At the r2SCAN, from the optical spectrum level, LiMgCd2 (Fm-3m) shows a plasma energy of the free electrons of 8.04 eV.
According to r2SCAN, from the optical spectrum, YMgAl (P-62m) has a plasma energy of the free electrons of 1.82 eV.
According to r2SCAN, from the optical spectrum, Ta3Si2 (P4/mbm, tetragonal) has a plasma energy of the free electrons of 4.20 eV.
At the r2SCAN, from the optical spectrum level, TiPtAl (P63/mmc, hexagonal) shows a plasma energy of the free electrons of 5.33 eV.